LDA run on ordered W0.5Mo0.5SeTe [Pm, #6], two-dimensional structure, thickness 1 layer finished: E_vac − E_CBM = 3.82 eV
GGA-PBEsol run on ordered Ga0.8Al0.2As [Cm, #8], (0 1 0)-oriented surface, film 8.0 angstroms in thickness finished: VBM depth below vacuum = 5.03 eV
GGA-PBE run on zinc hexafluorostannate (ZnSnF6) [Pm, #6] finished: unit-cell edge length a = 4.201 Å, lattice constant b = 5.688 Å, lattice constant c = 5.049 Å
HSE06@PBE run on AgAlCl4 [C2/m], sheet, 2 layers finished: theoretical bandgap = 4.65 eV